First-principles data

Crystal, Case, Method, Remark, Segregation energy referenced to the identical defect in bulk NiAl (negative values favor segregation) [eV]
diffusion of the interstitial O along the coincidence interface of NiAl(110) with Ru(0001), "matched at 8:15 surface cells, rotated by 30°, Ru strained by -0.2% and -2.2%", DFT-r2SCAN, this method missed its lab check; an idealized interface, -0.72